First-principles data

1. Co$_{4}$InZn (P$\bar{6}$m2): LDA net magnetic moment μ 0.68 μB per atom